formula & method & remark & BDE(0 K) [eV] \\
\hline
unimolecular decomposition of HfCl$_3$(OAc)(g) to HfCl$_2$(OAc)(g) and Cl(g) & PBE0-D3(BJ)//ωB97X-D3(BJ) & not checked against measurements & 5.15 \\
gas-phase dissociation Sn(allyl)Cl3 → Sn(allyl)Cl2 + Cl & PBE0-D3(BJ)//ωB97X-D3(BJ) & not checked against measurements & 3.52 \\